DFT results

HISS run on diamond cubic Si [Fd-3m], C on Si's site next to interstitial Fe, net spin 3 μB at charge +1 and 2 μB at charge 0, in a metastable form at charge 0 (remark: the pair isn't bound at some charges; such values missed their lab check) finished: spectral width of the emission at T = 0 K (h⁺ capture, initial q = 0) = 0.10 eV
DFT-HSE06 run on InGaZnO4 [P2/m], W on In's site next to interstitial F, with its cations ordered, on the In site with 6 O neighbours at a mean 2.19 Å, net spin 0 μB at charge +2 and 1 μB at charge +1, in a metastable form at charge +1 (remark: such values missed their lab check) finished: spectral width of the emission at T = 0 K (h⁺ capture, initial q = +1) = 0.46 eV
DFT-HSE06 run on alpha-Al2O3 [R-3c], Zn on Al's site, net spin 1 μB at charge 0 and 0 μB at charge -1 (remark: such values missed their lab check) finished: photoluminescence linewidth at 0 K for recombination of a conduction-band electron with the defect in charge state 0 = 0.63 eV
HISS run on monoclinic HfO2 [P21/c], vacancy of Hf next to a vacancy of O, on the O site with 3 Hf neighbours at a mean 2.08 Å, net spin 1 μB at charge -1 and 0 μB at charge -2 (remark: one charge is never the lowest (negative U); such values missed their lab check) finished: photoluminescence linewidth at 0 K for recombination of a conduction-band electron with the defect in charge state -1 = 0.61 eV
DFT-r2SCAN run on GaN, Ge_Ga-V_N complex, spin-polarized, total moment 1 μB at charge state +1 and 0 μB at charge state 0 (remark: such values missed their lab check) finished: spectral width of the emission at T = 0 K (h⁺ capture, initial q = 0) = 0.37 eV
DD-r2SCAN run on AlN, Ti_Al-Hᵢ complex, spin-polarized, total moment 0 μB at charge state 0 and 1 μB at charge state -1 (remark: such values missed their lab check) finished: photoluminescence linewidth at 0 K for recombination of a conduction-band electron with the defect in charge state 0 = 0.63 eV, spectral width of the emission at T = 0 K (h⁺ capture, initial q = -1) = 0.62 eV
HISS run on 4H-CSi, F_C-Fᵢ complex, quasi-cubic C site, spin moment 0 μB in charge state +2 and 1 μB in charge state +1 (remark: such values missed their lab check) finished: photoluminescence linewidth at 0 K for recombination of a conduction-band electron with the defect in charge state +2 = 0.28 eV, spectral width of the emission at T = 0 K (h⁺ capture, initial q = +1) = 0.30 eV
DFT-r2SCAN run on HfO₄Zr [#7], Nᵢ, spin-polarized, total moment 1 μB at charge state -2 and 0 μB at charge state -3 (remark: one charge is never the lowest (negative U); the same atoms are lower as another defect; such values missed their lab check) finished: photoluminescence linewidth at 0 K for recombination of a conduction-band electron with the defect in charge state -2 = 0.57 eV
DD-r2SCAN run on bixbyite In₂O₃ [#206], Se_O, total spin moment of 1 μB in the +3 charge state and 0 μB in the +2 charge state, with a metastable structure in the +3 charge state (remark: it has rearranged away from the named sites; one charge is never the lowest (negative U); such values missed their lab check) finished: photoluminescence linewidth at 0 K for recombination of a conduction-band electron with the defect in charge state +3 = 0.47 eV
HISS run on rutile O₂Ti, Ir_Ti, spin-polarized, total moment 1 μB at charge state 0 and 0 μB at charge state -1 (remark: depends on the cell's size; such values missed their lab check) finished: photoluminescence linewidth at 0 K for recombination of a conduction-band electron with the defect in charge state 0 = 0.54 eV
DFT-HSE06 run on h-BN [P63/mmc], C on B's site, net spin 0 μB at charge +1 and 1 μB at charge 0 (remark: such values missed their lab check) finished: photoluminescence linewidth at 0 K for recombination of a conduction-band electron with the defect in charge state +1 = 0.49 eV, spectral width of the emission at T = 0 K (h⁺ capture, initial q = 0) = 0.66 eV
DD-r2SCAN run on hexagonal La2O3 [P-3m1], Ti on La's site, net spin 1 μB at charge +2 and 0 μB at charge +1 (remark: such values missed their lab check) finished: photoluminescence linewidth at 0 K for recombination of a conduction-band electron with the defect in charge state +2 = 0.48 eV